formula  case  method  remark  result
Pt(acac)2 + BCl<sub>3</sub> → Pt(acac)Cl + BCl<sub>2</sub>OC(CH<sub>3</sub>)(CHC(CH<sub>3</sub>)(O)) (gas phase)  acac: acetylacetonate  ωB97M-V//ωB97X-D3(BJ)  not checked against measurements  molar reaction enthalpy Δ<sub>r</sub>H at T = 298 K 8.5 kJ/mol; Gibbs free energy of reaction at 100 °C and 1 bar -10.7 kJ/mol; Gibbs free energy of reaction at 200 °C and 1 bar -15.9 kJ/mol; Gibbs free energy of reaction at 300 °C and 1 bar -21.1 kJ/mol; Gibbs free energy of reaction at 400 °C and 1 bar -26.3 kJ/mol
gas-phase oxidative addition TaHCp2 + CH4 → TaH2(CH3)Cp2  -  PW6B95-D3(BJ)//ωB97X-D3(BJ)  the same calculation in ωB97M-V missed its lab check on transition metals' reaction enthalpies; strong spin-orbit coupling is left out  molar reaction enthalpy Δ<sub>r</sub>H at T = 298 K -40.1 kJ/mol
the gas-phase protolysis ScCl3 + CH3SH → Sc(CH3S)Cl2 + HCl  -  ωB97M-V//ωB97X-D3(BJ)  this method missed its lab check on transition metals' reaction enthalpies  molar reaction enthalpy Δ<sub>r</sub>H at T = 298 K 74.8 kJ/mol; Gibbs free energy of reaction at 100 °C and 1 bar 76.7 kJ/mol; Gibbs free energy of reaction at 200 °C and 1 bar 77.8 kJ/mol; Gibbs free energy of reaction at 300 °C and 1 bar 78.9 kJ/mol; Gibbs free energy of reaction at 400 °C and 1 bar 79.9 kJ/mol
homogeneous gas reaction in which Si(CH<sub>3</sub>)<sub>2</sub>(OCH<sub>3</sub>)<sub>2</sub> and Al(CH<sub>3</sub>)<sub>3</sub> swap ligands to yield Si(CH<sub>3</sub>)<sub>3</sub>(OCH<sub>3</sub>) and Al(CH<sub>3</sub>O)(CH<sub>3</sub>)<sub>2</sub>  -  r²SCAN-D4//ωB97X-D3(BJ)  not checked against measurements  molar reaction enthalpy Δ<sub>r</sub>H at T = 298 K -27.5 kJ/mol
homogeneous gas reaction in which AlH(CH<sub>3</sub>)Cl and BH<sub>3</sub> swap ligands to yield AlH<sub>2</sub>Cl and BH<sub>2</sub>CH<sub>3</sub>  -  ωB97M-V//ωB97X-D3(BJ)  not checked against measurements  molar reaction enthalpy Δ<sub>r</sub>H at T = 298 K -6.5 kJ/mol; Gibbs free energy of reaction at 100 °C and 1 bar -8.4 kJ/mol; Gibbs free energy of reaction at 200 °C and 1 bar -9.2 kJ/mol; Gibbs free energy of reaction at 300 °C and 1 bar -10.0 kJ/mol; Gibbs free energy of reaction at 400 °C and 1 bar -10.9 kJ/mol
gas-phase oxygen transfer NbHCp2 + N2O → NbH(O)Cp2 + N2  -  PW6B95-D3(BJ)//ωB97X-D3(BJ)  the same calculation in ωB97M-V missed its lab check on transition metals' reaction enthalpies  molar reaction enthalpy Δ<sub>r</sub>H at T = 298 K -401.0 kJ/mol
homogeneous gas reaction in which TaHCl<sub>4</sub> and AlH<sub>3</sub> swap ligands to yield TaH<sub>2</sub>Cl<sub>3</sub> and AlH<sub>2</sub>Cl  -  PW6B95-D3(BJ)//ωB97X-D3(BJ)  not checked against measurements  molar reaction enthalpy Δ<sub>r</sub>H at T = 298 K -16.0 kJ/mol
homogeneous gas reaction in which Ta(CH<sub>3</sub>)<sub>3</sub>Cl<sub>2</sub> and Zn(C<sub>2</sub>H<sub>5</sub>)<sub>2</sub> swap ligands to yield Ta(C<sub>2</sub>H<sub>5</sub>)(CH<sub>3</sub>)<sub>2</sub>Cl<sub>2</sub> and Zn(C<sub>2</sub>H<sub>5</sub>)(CH<sub>3</sub>)  -  CCSD(T)//ωB97X-D3(BJ)  not checked against measurements  molar reaction enthalpy Δ<sub>r</sub>H at T = 298 K -14.1 kJ/mol
the gas-phase reaction Ru(C2H5)Cp(CO)2 + Si(NH2)4 → Ru(C2H5)(NH2)(CO)2 + Si(NH2)3(cyclo[CHCHCHCHCH])  second reactant: a molecular model of an amino group; surface modeled: silicon nitride  ωB97M-V//ωB97X-D3(BJ)  not checked against measurements  molar reaction enthalpy Δ<sub>r</sub>H at T = 298 K 257.6 kJ/mol; Gibbs free energy of reaction at 100 °C and 1 bar 241.8 kJ/mol; Gibbs free energy of reaction at 200 °C and 1 bar 237.8 kJ/mol; Gibbs free energy of reaction at 300 °C and 1 bar 233.8 kJ/mol; Gibbs free energy of reaction at 400 °C and 1 bar 229.8 kJ/mol
vapor-phase conversion of Ru(CO)<sub>4</sub> into RuH(GeH<sub>3</sub>)(CO)<sub>4</sub> via GeH<sub>4</sub> oxidative addition  -  PW6B95-D3(BJ)//ωB97X-D3(BJ)  the same calculation in ωB97M-V missed its lab check on transition metals' reaction enthalpies  molar reaction enthalpy Δ<sub>r</sub>H at T = 298 K -134.7 kJ/mol
gas-phase abstraction Hf(N(CH3)2)3Cp + OH → Hf(CH3NCH2)(N(CH3)2)2Cp + H2O  -  ωB97M-V//ωB97X-D3(BJ)  this method missed its lab check on transition metals' reaction enthalpies  molar reaction enthalpy Δ<sub>r</sub>H at T = 298 K -123.4 kJ/mol; Gibbs free energy of reaction at 100 °C and 1 bar -123.4 kJ/mol; Gibbs free energy of reaction at 200 °C and 1 bar -124.0 kJ/mol; Gibbs free energy of reaction at 300 °C and 1 bar -124.8 kJ/mol; Gibbs free energy of reaction at 400 °C and 1 bar -125.6 kJ/mol
gas-phase reaction Al(CH<sub>3</sub>)F<sub>2</sub> + Al(CH<sub>3</sub>)<sub>3</sub> ⟶ 2 Al(CH<sub>3</sub>)<sub>2</sub>F  -  CCSD(T)//ωB97X-D3(BJ)  not checked against measurements  molar reaction enthalpy Δ<sub>r</sub>H at T = 298 K -11.5 kJ/mol